Calculated properties

When C in Al40Ga8N48 at −1% strain is calculated with VASP (PBEsol, Makov-Payne), the (+/−) level depth is 0.622 eV and the vertical (optical) ionisation energy is 2.22 eV.
When C in strained Al48N48 (ε = +1%) is calculated with VASP (PBEsol, Makov-Payne), the (+/−) level depth is 1.04 eV and the U (correlation energy) is 0.0596 eV.